At the HSE06 level, Li on Al's site next to Li on Al's site in wurtzite AlN (space group P63mc) (charge -1, spin 1/2, about C1 symmetry, nucleus: Al with 4 N at 1.85 to 1.95 Å, 1.95 Å from the atom with the most spin) (remark: the ground state is unsure; the isotropic part lacks core polarization) shows a ²⁷Al isotropic hyperfine coupling constant of -9.01 MHz and a b(²⁷Al) = (A∥ − A_iso)/2 of 1.94 MHz.
According to HSE06 on r2SCAN geometries, an O atom (bonded to 1 In and 3 Zn; 3.25 Å from the defect) at interstitial H (charge +1; as a hydroxyl; nearest metals Zn at 2.3 Å, Zn at 2.4 Å, Zn at 2.6 Å, Zn at 2.6 Å and Zn at 2.6 Å) in amorphous In-Zn-O with In:Zn = 1:2 (remark: such values missed their lab check; a learned potential made the glass; the sign means little, as η is near 1) has an oxygen-17 quadrupolar coupling C_Q of 1.45 MHz.
According to PBEsol, HfC (hafnium carbide) (space group Fm3̄m, #225) (fully relaxed (001)[110] shear deformation) (remark: not checked against measurements) has a critical engineering shear strain at the stress peak of 28 %.
At the r2SCAN with a full core hole level, an O atom (neighbours In at 2.15 Å (which has 5 O), In at 2.23 Å (5 O), In at 2.29 Å (6 O), In at 2.33 Å (5 O)) in In-Ga-Zn oxide (amorphous, 10:1:1 metal atomic ratio) (quenched structure 6, no defects, broadening of 1 eV, energy axis shifted so the ZnO peak matches experiment) (remark: not checked against measurements; a learned potential made the glass) shows an O K-edge XAS peak cross-section (1st of 2 peaks) of 1.21 Mb and an O K-edge absorption cross section at the 2nd of 2 peaks of 0.93 Mb.
At the LAK on r2SCAN geometries level, an H atom (of a hydroxyl; nearest O at 0.973 and 2.04 Å; its O has Zn at 1.96 Å (which has 4 O), Zn at 1.97 Å (4 O), In at 2.46 Å (5 O)) at interstitial H (charge -1; as a hydroxyl; nearest metals Zn at 2.3 Å, Zn at 2.4 Å, Zn at 2.7 Å, In at 2.7 Å and In at 3.0 Å) in amorphous In-Zn-O with In:Zn = 2:1 (remark: such values missed their lab check, which had only other elements; a learned potential made the glass; it may ionize in a larger cell; metals trap two of the electrons, and in HSE06 such forms are almost never as stable as charge +1) shows a ²H C_Q of 0.268 MHz and an EFG asymmetry parameter η of 0.06.
According to LAK on r2SCAN geometries, an O atom (bonded to 3 Zn; 2.30 Å from the defect) at interstitial H (charge +1; as a hydroxyl; nearest metals Ga at 2.4 Å, Zn at 2.6 Å, Zn at 2.7 Å, In at 2.7 Å and Ga at 3.0 Å) in In-Ga-Zn oxide (amorphous, 2:1:3 metal atomic ratio) (remark: such values missed their lab check; a learned potential made the glass) has an oxygen-17 quadrupolar coupling C_Q of 3.43 MHz.
According to LDA, Al- and P-codoped o-HfO₂ (Pca2₁), Al at 3.12% and P at 3.12% of the cation sublattice (cell and ions relaxed to zero stress, single Hf₃₀AlPO₆₄ SQS cell, single-domain state, 1 along the long axis, 3 along P measured from the fluorite phase) (remark: not checked against measurements; a more distorted form of the stress-free polar phase is lower) has a piezoelectric coefficient d33 of -2.0 pm/V, a piezoelectric coefficient d31 of -3.1 pm/V, a piezoelectric coefficient d32 of -2.1 pm/V, a piezoelectric coefficient d15 of -2.5 pm/V, a piezoelectric coefficient d24 of 9.9 pm/V and an effective piezoelectric coefficient d33,f of a clamped film along c of -3.76 pm/V.
At the RPBE ΔSCF on r2SCAN+rVV10 geometries level, a surface Ti atom (bonded to 5 N, and to S of the adsorbate; 0.1 Å below the adsorbate-free surface's top heavy atom) beside intact adsorbed SO2 on bare TiN(100) (coverage 0.86 per nm²) (remark: its lab check passed, but had no case like this) shows a ΔEB(Ti 2p3/2) relative to the substrate line of 0.01 eV.
According to rev-vdW-DF2, the band of the Si-O stretch of OH bonded to Hf and Si (one mode per cell) at the reacting site after the step Ge-O-H* + HfCl4 → Ge-O-HfCl3* + HCl (earlier: GeCl4 binds at O-H and loses Cl as HCl, then H2O replaces the grafted group's Cl with OH, releasing HCl (three times)) on α-cristobalite SiO2(101) with 4.9 single silanols per nm² (1.6 nm² cell) (remark: not checked against measurements; the product may have lower forms; less sure, as it couples to atoms that were held) has an out-of-plane IR intensity per cell of 11 km/mol.
At the r2SCAN level, antimony-doped diamond (Fd-3m, 3.12% of C sites substituted, 5.5×10²¹ cm⁻³) (neutral dopants on a regular lattice, r2SCAN cell of the dopant-free crystal, SOC off) (remark: the same calculation in HSE06 missed its lab check; the Fermi level is uncertain) shows a Fermi level with the valence band maximum set to zero of 4.333 eV.
At the r2SCAN level, Mo at the fcc Rh Σ9 (114)[11̄0] symmetric tilt GB (on the Rh site under the strongest compression, 1 solute/1.23 nm²) (remark: this method missed its lab check) shows an impurity segregation energy with respect to the substitutional position in bulk Rh (negative = attractive) of 0.18 eV.
According to r2SCAN+rVV10//rev-vdW-DF2, (CH₃)₃CNH₂ adsorbed on Cl-precovered Mo(110) with 8.0 Cl atoms per nm² (supercell area of 1.12 nm²) (remark: the same calculation in rev-vdW-DF2 missed its lab check on clean surfaces; the layer rearranges into a higher form than its reference, and a lower one may exist) has a surface binding energy of the adsorbate, Eb (negative if bound) of -0.38 eV and a change in adsorption energy relative to the clean surface (positive = weaker binding) of 1.11 eV.
At the optB88-vdW//rev-vdW-DF2 level, O2 adsorbed on Ir(111) precovered with 2.5 Me-amd per nm² (1.61 nm² cell, Me-amd: N,N'-dimethylacetamidinate) (remark: the same calculation in rev-vdW-DF2 missed its lab check on clean surfaces; an adsorbed state may be short-lived; the clean surface's cell may differ in width) shows a change in adsorption energy relative to the clean surface (positive = weaker binding) of -0.36 eV.
According to HSE06, vanadium incorporated on the Si sublattice in sinoite (disilicon dinitride oxide) (charge 0, spin 1/2, about C1 symmetry, nucleus: Si with 1 O at 1.62 Å and 3 N at 1.72 Å, 3.03 Å from the atom with the most spin, mean of 2 alike) (remark: the isotropic part lacks core polarization) has a ²⁹Si isotropic hyperfine coupling constant of -27.9 MHz and an anisotropic part b of the silicon-29 hyperfine interaction (where A∥ = a + 2b) of -1.91 MHz.
At the r2SCAN on HSE06 geometries level, Mn on Hf's site in HfZrO4 (space group Pc) (polar orthorhombic phase, Hf and Zr in alternate (001) planes, charge 0, spin 3/2, about C1 symmetry, nucleus: Hf with 7 O at 2.02 to 2.37 Å, 3.43 Å from the atom with the most spin) shows a spin-up minus spin-down electron count in the atom's Voronoi cell of 0.002 electrons.
At the HSE06-D3(BJ)//r2SCAN+rVV10 with a ωB97M-V cluster correction level, the etch step (*N)Si(OH)3 + H2O(g) → *NH + Si(OH)4(g) (H2O breaking the last Si-N back bond, with a neighbouring group of the surface as the proton's relay; once the site has reacted with 2 H2O) on β-Si₃N₄(0001) slab capped with 6.0 OH/nm² and 6.0 NH/nm² (cell area 1.50 nm²) (remark: not checked against measurements; the reference surface relaxed to a lower form; the surface is metastable, as it has a lower form) shows an initial-state adsorption energy Ead (negative for binding) of -0.60 eV, an E_rxn (non-interacting products minus non-interacting reactants) of 0.35 eV and an energy change on forming the adsorbed products from the separated reactants of -0.71 eV.